[PBEsol] La2Hf2O7 (C2/m): bulk modulus = 106 GPa
[PET-OMat-S (machine-learned potential)] MgLuZn (P-62m): energy of formation = -0.24 eV per atom
[HSE06] Cs2CaMgAs2 (P-4m2): bulk modulus = 21 GPa
[AM05+U] Cs2SrZnBr6 (Fm-3m): volume = 34.8 Å³ per atom
[HSE06] Ti6LiAs2 (P-62m): lowest optical phonon at the zone centre (negative if imaginary) = 152.9 cm⁻¹
[MACE-MPA-0 (machine-learned potential)] Zr2InN (R-3m), at the lattice parameters of Ti2InN: lowest optical phonon at the zone centre (negative if imaginary) = 114.5 cm⁻¹
[vdW-DF3-opt2] MgCd4Se4S (P1): volume = 27.7 Å³ per atom
[r²SCAN] trigonal LiNbO3: lowest optical phonon at the zone centre (negative if imaginary) = 156.1 cm⁻¹
[PBEsol] Al3NAs2 (I-4m2): volume = 17.7 Å³ per atom
[LAK] Ti3N4 (R-3m) (remark: doubtful: the gap is so narrow that the bands may be crossed or inverted): theoretical smallest direct gap = 0.135 eV
[r2SCAN+D4] CsRbH2I4 (I422): energy of formation = -1.06 eV per atom
[HSE06] Cr5Cu (P2/m): density of states within about 0.4 eV of the Fermi level = 0.626 states/eV per atom
[PBEsol] hexagonal Y2O2S (remark: without LO-TO splitting): top optical phonon = 461 cm⁻¹
[optB88-vdW] Heusler ScPd2In (Fm-3m): density of states within about 0.2 eV of the Fermi level = 0.520 states/eV per atom, mean Fermi velocity = 6.318 10⁵ m/s
[MS-B86bl] TiHg (Pmma): theoretical band gap = 0.00 eV
[PBEsol] Li2InRhO4 (P2/m): hole mass (harmonic mean over directions) = 2.042 m_e, shear modulus (Hill average) = 46.26 GPa, Young's modulus (Hill average) = 122.0 GPa, Poisson's ratio (Hill average) = 0.319, longitudinal speed of sound in a polycrystal = 5.339 km/s
[PBEsol] Y2Fe2CSi2 (C2/m): lowest optical phonon at the zone centre (negative if imaginary) = 148.5 cm⁻¹
[PBEsol] YLu3Sb2S2 (Cm): energy of formation = -1.49 eV per atom
[r²SCAN] Sc4As3Se (Cmmm): energy of formation = -1.72 eV per atom
[HSE06] Ti6Al2C (Fm-3m): density of states within about 0.2 eV of the Fermi level = 0.740 states/eV per atom, spin polarisation near the Fermi level = -41.25 %, largest spin moment on one atom = 0.266 μB
[SCAN0] KLiMgSe2 (I-4m2): theoretical smallest direct gap = 4.731 eV
[BEEF-vdW] LaZnGa3 (I-4m2): density of states within about 0.2 eV of the Fermi level = 0.293 states/eV per atom
[LDA] MoPt2 (Immm), -1.5% strain along [100], no Poisson relaxation: theoretical band gap = 0.00 eV
[PBEsol] Sr2Pd (I4/mmm): density of states within about 0.2 eV of the Fermi level = 0.614 states/eV per atom, mean Fermi velocity = 3.810 10⁵ m/s, shear modulus (Hill average) = 12.76 GPa, Young's modulus (Hill average) = 32.64 GPa, elastic constant C11 = 59.52 GPa, elastic constant C12 = 9.92 GPa